Calculated properties

Calculations on Cp adsorbed on Ru(0001) with rev-vdW-DF2 yield a shortest bond from adsorbate C to surface Ru of 2.16 Å and a longest C-C bond length within the adsorbate of 1.48 Å.